| compound | space group | case | functional | energy of substitution [eV] |
|---|---|---|---|---|
| VSi3C4 | P3m1 | P substitutional on C (site 3 of 4), on 1 of 16 sublattice sites | GGA-PBEsol | 1.52 |